Simulation summary

Formula; System; Method; Remark; Mg 2p3/2 BE shift from the substrate signal [eV]; Initial-state term of ΔE_B(Mg 2p3/2) relative to the substrate line [eV]; Final-state component of the Mg 2p3/2 CLS (referenced to the substrate line) [eV]
hydroxylated MgO(111), with 13.1 bridging OH per nm²; "surface Mg atom (bonded to 5 O; 1.1 Å below the adsorbate-free surface's top heavy atom; one of 2 alike) beside intact adsorbed SiCl4, coverage 1.09 per nm²"; r2SCAN ΔSCF on r2SCAN+rVV10 geometries; "its lab check passed, but had no case like this; a bond of the surface opens"; 0.31; 0.19; 0.12